Experimentally, MoAl4 (Cm) has a density of 4.287 g/cm³ (X-ray). With DFT-r2SCAN, we obtain for MoAl4 [Cm, #8] a density of 4.28 g/cm^3, an energy above the convex hull of competing phases of 44 meV/atom, a cohesive energy of 4.26 eV/atom and a density of states at the Fermi energy of 0.37 per eV per atom.
Calculations on CsScO2 [P63mc, #186] with DFT-PBE yield a magnetization M of 0.00 μB per atom.